Within ωB97X-D3(BJ), gaseous BMe3(SMe2) (name: (dimethyl sulfide)trimethylboron) is found to have a B Hirshfeld charge of 0.03 e, a stockholder (Hirshfeld) charge on each methyl ligand of -0.13 e and a Hirshfeld group charge of the Me2S ligand of 0.37 e.